{"compound": "ZrSiN2O", "space_group": "Cc", "method": "DFT (PBEsol)", "ΘD (elastic) [K]": 493.3}
{"compound": "Ni5Mg4Ga", "space_group": "P4/m", "method": "PET-OMat-S (machine-learned potential)", "lowest optical phonon frequency at Γ (imaginary shown as negative) [cm⁻¹]": 87.35}